First-principles data

HSE06 hybrid DFT predicts that Mn incorporated on the Ga sublattice paired with the Li interstitial in gallium nitride (GaN) (charge 0, spin 5/2, about Cs symmetry, nucleus: Ga with 4 N at 1.91 to 1.97 Å, 3.04 Å from the atom with the most spin) (remark: the isotropic part lacks core polarization) has a ⁶⁹Ga isotropic hyperfine coupling of 8.37 MHz and an axial hyperfine coupling constant b of ⁶⁹Ga (with A∥ = a + 2b) of 0.73 MHz.